| compound | case | method | remark | spacing between cation layers 1 and 2 (counted from the polarization's positive face) [Å] | spacing between cation layers 2 and 3 (counted from the polarization's positive face) [Å] | spacing between cation layers 3 and 4 (counted from the polarization's positive face) [Å] | spacing between cation layers 4 and 5 (counted from the polarization's positive face) [Å] |
|---|---|---|---|---|---|---|---|
| unsupported 5-cation-layer (111) slab cleaved from ferroelectric o-ZrO$_{2}$ (Pca21) | c as polar axis, peroxo groups on both surfaces from 1 additional O per 46 Å² on each | r2SCAN+rVV10 | not checked against measurements; it may have no barrier to the lower form; only metastable | 3.004 | 2.984 | 2.987 | 3.003 |